First-principles data

Compound, System, Functional, Remark, Thermodynamic threshold (T = 0 K) [eV]
gas-phase dissociative electron attachment e⁻ + Hdmamp → (CH3)2NCH2C(CH3)2⁻ + OH, parent molecule: 1-dimethylamino-2-methyl-2-propanol, CCSD(T)//ωB97X-D3(BJ), not checked against measurements, 3.87
gas-phase dissociative ionization e⁻ + Se(NHMe)(NEtMe) → Se(NHMe) + NEtMe⁺ (rearranged) + 2 e⁻, -, PBE0-D3(BJ)//ωB97X-D3(BJ), not checked against measurements, 7.02
gas-phase ion-pair formation e⁻ + Si(OMe)3(dmp) → Si(OMe)2(dmp)⁺ + OCH3⁻ + e⁻, dmp: 3-dimethylaminopropyl, PBE0-D3(BJ)//ωB97X-D3(BJ), not checked against measurements, 7.11
gas-phase dissociative ionization e⁻ + Sc(OH)(OEt)2 → Sc(OH)(OEt) + OEt⁺ (rearranged) + 2 e⁻, -, B2GP-PLYP-D3(BJ)//ωB97X-D3(BJ), not checked against measurements, 11.23
gas-phase dissociative electron attachment e⁻ + TeMe(NiPr2) → Te(NiPr2) + CH3⁻, -, CCSD(T)//ωB97X-D3(BJ), not checked against measurements, 1.97
"dissociative electron ionisation of an isolated WCl₅(SH) molecule giving neutral WCl₄(SH), Cl⁺ and 2 outgoing electrons", -, CCSD(T)//ωB97X-D3(BJ), not checked against measurements; some of this molecule's thresholds have a large triples correction, 14.71
gas-phase ion-pair formation e⁻ + SeMe(NiPr2) → Se(NiPr2)⁺ + CH3⁻ + e⁻, -, r²SCAN-D4//ωB97X-D3(BJ), not checked against measurements, 9.29
"gas-phase ion-pair formation e⁻ + Co(MeCp)(C4H6) → Co(MeCp)⁻ + 1,3-C4H6⁺ + e⁻", ligand: butadiene, r²SCAN-D4//ωB97X-D3(BJ), not checked against measurements; the double hybrid and the other functionals disagree, 10.89
gas-phase dissociative ionization e⁻ + SbCl2(OiPr) → SbCl(OiPr) + Cl⁺ + 2 e⁻, -, CCSD(T)//ωB97X-D3(BJ), not checked against measurements, 16.47
gas-phase ion-pair formation e⁻ + Zn(dmp)2 → Zn(dmp)⁻ (rearranged) + dmp⁺ (rearranged) + e⁻, dmp: 3-dimethylaminopropyl, PBE0-D3(BJ)//ωB97X-D3(BJ), not checked against measurements, 7.75
the gas-phase dissociative ionization e⁻ + HfCp(NH2)2 → Hf(NH2)2 + Cp⁺ + 2 e⁻, -, CCSD(T)//ωB97X-D3(BJ), not checked against measurements; the spin-orbit correction may lower a closed shell slightly too much, 12.59
gas-phase dissociative ionization e⁻ + NiCl2(tmeda) → NiCl(tmeda)⁺ + Cl + 2 e⁻, tmeda: tetramethylethylenediamine, PBE0-D3(BJ)//ωB97X-D3(BJ), not checked against measurements, 9.63
gas-phase dissociative electron attachment e⁻ + GeH3(NEt2) → GeH3 + NEt2⁻, -, CCSD(T)//ωB97X-D3(BJ), not checked against measurements, 2.30
the gas-phase ion-pair formation e⁻ + Se(NHMe)(NEtMe) → Se(NHMe)⁻ + NEtMe⁺ (rearranged) + e⁻, -, B2GP-PLYP-D3(BJ)//ωB97X-D3(BJ), not checked against measurements, 5.70
gas-phase dissociative ionization e⁻ + TeMePh → TeMe + Ph⁺ + 2 e⁻, -, CCSD(T)//ωB97X-D3(BJ), not checked against measurements, 10.93
the gas-phase ion-pair formation e⁻ + HfCl(NMe2)2 → HfCl(NMe2)⁻ + NMe2⁺ (rearranged) + e⁻, -, ωB97M-V//ωB97X-D3(BJ), not checked against measurements, 8.99
gas-phase dissociative ionization e⁻ + PtHMe(cod) → PtMe(cod)⁺ + H + 2 e⁻, "cod: 1,5-cyclooctadiene", r²SCAN-D4//ωB97X-D3(BJ), not checked against measurements, 9.37
gas-phase dissociative ionization e⁻ + Mg(EtCp)(NH2) → Mg(EtCp)⁺ + NH2 + 2 e⁻, -, r²SCAN-D4//ωB97X-D3(BJ), not checked against measurements, 9.80
gas-phase dissociative electron attachment e⁻ + MgPhCl → MgPh + Cl⁻, -, ωB97M-V//ωB97X-D3(BJ), not checked against measurements, 1.31
dipolar dissociation (DD) channel e⁻ + Mn(CF₃)(CO)₅ → [CF₃]⁻ + [Mn(CO)₅]⁺ + e⁻ (gas phase), -, ωB97M-V//ωB97X-D3(BJ), not checked against measurements; far from the other functionals, 7.93
gas-phase dissociative ionization e⁻ + InCp3 → InCp2 + Cp⁺ + 2 e⁻, -, B2GP-PLYP-D3(BJ)//ωB97X-D3(BJ), not checked against measurements, 10.40
gas-phase dissociative ionization e⁻ + Co(MeCp)(C4H6) → Co(C4H6) + MeCp⁺ + 2 e⁻, ligand: butadiene, ωB97M-V//ωB97X-D3(BJ), not checked against measurements; the double hybrid and the other functionals disagree; a ground state's spin is unsure, 11.84
EI fragmentation Cr(CO)₅(NH₃) + e⁻ → [NH₃]⁺ + Cr(CO)₅ + 2e⁻ (gas phase), -, B2GP-PLYP-D3(BJ)//ωB97X-D3(BJ), not checked against measurements, 11.46
gas-phase dissociative electron attachment e⁻ + Zr(OMe)4(OMe2) → Zr(OMe)3(OMe2)⁻ (as loosely held pieces) + OCH3, -, ωB97M-V//ωB97X-D3(BJ), not checked against measurements, 4.81